Simulation summary

Within DFT-r2SCAN, Ho3PbN (Pm-3m, No. 221) is found to have a volume of 21.7 Å³ per atom.
NaCu2O2 (Pnma, No. 62) was studied in DFT-r2SCAN, where its shear modulus equals 36 GPa and its Young's modulus equals 93 GPa.